{"compound": "Na3Cr3SnS8", "space_group": "R-3m", "method": "HSE06 hybrid DFT", "calculated energy gap [eV]": 2.1}
{"compound": "Ba2YTe3", "space_group": "#12", "method": "r²SCAN+rVV10", "elastic stiffness constant C11 [GPa]": 71.9, "elastic stiffness constant C12 [GPa]": 21.2, "elastic stiffness constant C13 [GPa]": 32.4, "elastic stiffness constant C22 [GPa]": 72.9, "elastic stiffness constant C23 [GPa]": 32.6, "elastic stiffness constant C33 [GPa]": 62.8}
{"compound": "Cu12Sb3AsS16", "space_group": "#38", "method": "r2SCAN meta-GGA", "shortest As–S distance [Å]": 2.28, "shortest Cu–S distance [Å]": 2.28, "shortest Sb–S distance [Å]": 2.42}
{"compound": "Tl2BaNb2O7", "space_group": "#12", "method": "HSE06 hybrid DFT", "calculated energy gap [eV]": 2.6}
{"compound": "Zr2NiAl3", "space_group": "P63/mmc", "method": "r2SCAN meta-GGA", "magnetization [T]": 0.20, "spin polarization P at the Fermi energy [%]": -44}
{"compound": "Sc8Se3S4", "space_group": "C2/m", "method": "r2SCAN meta-GGA", "elastic stiffness constant C46 [GPa]": 1.2}
{"compound": "WMoCo2P4", "space_group": "P-6m2", "method": "r2SCAN meta-GGA", "ΔEf [eV/atom]": -0.6}
{"compound": "FeTa3S6", "space_group": "#182", "method": "r2SCAN meta-GGA", "Drude plasma frequency [eV]": 2.26, "rms electron group velocity at EF [×10⁵ m/s]": 3.33, "ρ0 × λ [×10⁻¹⁶ Ω m²]": 33.5, "smallest intraband plasma frequency [eV]": 0.96, "ħω_p (max) [eV]": 2.69, "resistivity × MFP along the best axis [×10⁻¹⁶ Ω m²]": 23.9}
{"compound": "SrHgPb", "space_group": "#186", "method": "r2SCAN meta-GGA", "Fermi-level density of states g(EF) in the presence of SOC [per eV per atom]": 0.16}
{"compound": "Ag5(BF4)2F4", "space_group": "P-1", "method": "r²SCAN shifted to the HSE06 gap", "n(0)": 1.74, "high-frequency dielectric constant ε∞": 3.01, "n at 589 nm": 2.12, "optical birefringence (λ → ∞)": 0.179, "birefringence value (Δn) at λ = 589 nm": 0.599, "direct absorption onset at α = 1 μm⁻¹ [eV]": 2.23}
{"compound": "K4Ac3PuO8", "space_group": "#166", "method": "r²SCAN+U", "mean net atomic charge of K from Bader analysis [e]": 0.81, "mean net atomic charge of Ac from Bader analysis [e]": 2.16, "mean net atomic charge of Pu from Bader analysis [e]": 2.03, "mean net atomic charge of O from Bader analysis [e]": -1.47}
{"compound": "Rb2NaNp3O12", "space_group": "#166", "method": "r²SCAN shifted to the HSE06 gap", "n(0)": 2.05, "high-frequency dielectric constant ε∞": 4.22, "n at 589 nm": 2.18, "optical birefringence (λ → ∞)": 0.149, "birefringence value (Δn) at λ = 589 nm": 0.265, "direct absorption onset at α = 1 μm⁻¹ [eV]": 3.02}
{"compound": "La2NiSb", "space_group": "#62", "method": "r²SCAN+rVV10", "bulk modulus [GPa]": 58}
{"compound": "Ba7BiSb2O2", "space_group": "#139", "method": "r²SCAN+rVV10", "spectral extent of optical hyperbolicity [eV]": 0.00, "avg. Im ε_inter for λ from 800 to 2500 nm": 3.2}
{"compound": "C16H11BrCl2O2", "space_group": "#2", "method": "r²SCAN+rVV10", "mean net atomic charge of C from Bader analysis [e]": 0.12, "mean net atomic charge of H from Bader analysis [e]": 0.08, "mean net atomic charge of O from Bader analysis [e]": -1.17, "mean net atomic charge of Br from Bader analysis [e]": -0.08, "mean net atomic charge of Cl from Bader analysis [e]": -0.24}
{"compound": "Zr3Ga", "space_group": "#223", "method": "r2SCAN meta-GGA", "absorption cross section per unit volume of a small sphere in water from 400 to 700 nm [μm²/μm³]": 15, "absorption cross section per unit volume of a small sphere in water from 700 to 1350 nm [μm²/μm³]": 4.0}